Formula, Space group, Functional, Remark, Enthalpy of mixing ΔH_mix from the P4/mmm end members WCo2Ga and WMn2Ga [meV per atom]
WMnCoGa, I4/mmm, GGA-PBEsol, doubtful: the cell and its end members may not have kept one structure, 35.05